Simulation summary

Calculations on an O vacancy near the interface of an amorphous Al2O3 layer on a WSe2 monolayer (4.9 Å deep in the a-Al2O3 layer measured from interface 2, bonded to 3 Al) with TASK (remark: one site in one model; shallow levels aren't counted; a lower structure may be missing) yield a stable charge with the Fermi level at the VBM of monolayer WSe2 of 2 e and a stable charge with the Fermi level at the CBM of monolayer WSe2 of 0.00 e.